DFT results

The reaction Al(NH3)* + 3 F* → Al vacancy + AlF3(NH3)(g) at a top Al atom (originally bonded to 6 F) on α-AlF3(01-12) at its sixfold site (1.92 nm² cell) was studied in HSE06-D3(BJ)//r2SCAN+rVV10 (remark: not checked against measurements; a state may be metastable), where its energy cost of releasing the etch product from the surface into the gas phase equals 5.27 eV. Within RPBE//r2SCAN+rVV10, the reaction Zr(N2H4)2* + 4 F* → ZrF4(N2H4)2(g) at the added Zr atom (originally bonded to 6 F) on (100) surface of β-ZrF4 with one ZrF4 unit added (1.54 nm² cell) (remark: not checked against measurements; a state may be metastable) is found to have an energy cost of releasing the etch product from the surface into the gas phase of 0.20 eV. Within r2SCAN+rVV10, the reaction Ga(NH2)3* → Ga vacancy + Ga(NH2)3(g) at a top Ga atom (originally bonded to 5 F) on fivefold site on the (01-12) surface of GaF3 (2.01 nm² cell) (remark: not checked against measurements) is found to have an energy cost of releasing the etch product from the surface into the gas phase of 6.13 eV. Within ωB97M-V//r2SCAN+rVV10, the reaction ZrH* + 3 F* → Zr vacancy + ZrHF3(g) at a top Zr atom (originally bonded to 6 F; already out on the surface, 6.4 Å from its lattice site) on ZrO2(-111) (monoclinic, fluorinated surface, 18.0 F/nm²) (in a rebuilt form of the surface, 1.33 nm² cell) (remark: not checked against measurements; includes a rearrangement of the surface; the surface has many rebuilt forms, and lower ones may exist; the surface is metastable, as it has a lower form) is found to have an energy cost of releasing the etch product from the surface into the gas phase of 2.61 eV.